First-principles data

compound & case & method & remark & result \\
\hline
the gas-phase oxidative addition PtCl2(CO) + PH3 → PtH(PH2)Cl2(CO) & - & r²SCAN-D4//ωB97X-D3(BJ) & the same calculation in ωB97M-V missed its lab check on activation energies & enthalpy barrier at 298 K with respect to the free reactants on the singlet potential energy surface -82.0 kJ/mol \\
reaction of AlH(CH$_{3}$)Cl with H$_{2}$ to form AlH$_{2}$Cl and CH$_{4}$ in the gas phase & - & r²SCAN-D4//ωB97X-D3(BJ) & the same calculation in ωB97M-V missed its lab check on activation energies & enthalpy barrier at 298 K with respect to the free reactants on the singlet potential energy surface 103.2 kJ/mol \\
the gas-phase protolysis PtF6 + (CH3)3CNH2 → Pt((CH3)3CNH)F5 + HF & - & r²SCAN-D4//ωB97X-D3(BJ) & the same calculation in ωB97M-V missed its lab check on activation energies; strong spin-orbit coupling is left out & 298 K activation enthalpy for the triplet channel measured from the separated-reactant asymptote -46.0 kJ/mol \\
the gas-phase abstraction Ir(Me-amd)(CO)2 + Cl → Ir(CH3NC(CH2)NCH3)(CO)2 + HCl & Me-amd: N,N'-dimethylacetamidinate & PW6B95-D3(BJ)//ωB97X-D3(BJ) & the same calculation in ωB97M-V missed its lab check on activation energies; the saddle lies below the separated products & enthalpy barrier at 298 K with respect to the free reactants on the doublet potential energy surface -35.2 kJ/mol \\
gas-phase abstraction by OH from Co(acetylacetonate)2, giving Co(CH$_{3}$C(O)CHC(CH$_{2}$)O)(acetylacetonate) + H$_{2}$O & acac: acetylacetonate & r²SCAN-D4//ωB97X-D3(BJ) & the same calculation in ωB97M-V missed its lab check on activation energies & activation enthalpy at 298 K (from separated reactants, quintet path) -33.6 kJ/mol \\
gas-phase oxidative addition Rh(C$_{2}$H$_{4}$)$_{2}$(acac) + HF → RhH(C$_{2}$H$_{4}$)$_{2}$(acac)F & acac: acetylacetonate & PBE0-D3(BJ)//ωB97X-D3(BJ) & the same calculation in ωB97M-V missed its lab check on activation energies & enthalpy barrier at 298 K with respect to the free reactants on the singlet potential energy surface 153.0 kJ/mol \\
reaction of SiF(NH$_{2}$)$_{3}$ with NH$_{3}$ to form Si(NH$_{2}$)$_{4}$ and HF in the gas phase & - & PBE0-D3(BJ)//ωB97X-D3(BJ) & the same calculation in ωB97M-V missed its lab check on activation energies; the saddle lies below the separated products; part of the path wasn't followed, so the barrier may be higher & enthalpy barrier at 298 K with respect to the free reactants on the singlet potential energy surface 85.2 kJ/mol \\
the gas-phase abstraction Ti(CH3)Cl3 + SiCl3 → Ti(CH3)Cl2 + SiCl4 & - & ωB97M-V//ωB97X-D3(BJ) & this method missed its lab check on activation energies & enthalpy barrier at 298 K with respect to the free reactants on the doublet potential energy surface 3.1 kJ/mol \\
gas-phase ligand exchange via proton transfer MoI$_{4}$ + HN(CH$_{3}$)$_{2}$ → Mo(N(CH$_{3}$)$_{2}$)I3 + HI & - & PBE0-D3(BJ)//ωB97X-D3(BJ) & the same calculation in ωB97M-V missed its lab check on activation energies; the saddle lies below the separated products & 298 K activation enthalpy for the triplet channel measured from the separated-reactant asymptote 19.3 kJ/mol \\
homogeneous gas-phase reaction of the Mo(N(CH$_{3}$)$_{2}$)4 precursor with Si$_{2}$H$_{6}$ (silylated product Mo(N(CH$_{3}$)$_{2}$)3(SiH$_{3}$), byproduct SiH$_{3}$N(CH$_{3}$)$_{2}$) & - & PBE0-D3(BJ)//ωB97X-D3(BJ) (ωB97X-V for some structures) & not checked against measurements & 298 K activation enthalpy for the triplet channel measured from the separated-reactant asymptote 93.9 kJ/mol \\
the gas-phase protolysis WBr5 + PH3 → W(PH2)Br4 + HBr & - & PW6B95-D3(BJ)//ωB97X-D3(BJ) & the same calculation in ωB97M-V missed its lab check on activation energies; strong spin-orbit coupling is left out & enthalpy barrier at 298 K with respect to the free reactants on the doublet potential energy surface 58.8 kJ/mol \\
gas-phase silylation Mo((CH3)3CN)2Cl2 + Si2H6 → Mo((CH3)3CN)2(SiH3)Cl + SiH3Cl & - & PBE0-D3(BJ)//ωB97X-D3(BJ) & not checked against measurements & enthalpy barrier at 298 K with respect to the free reactants on the singlet potential energy surface 108.2 kJ/mol \\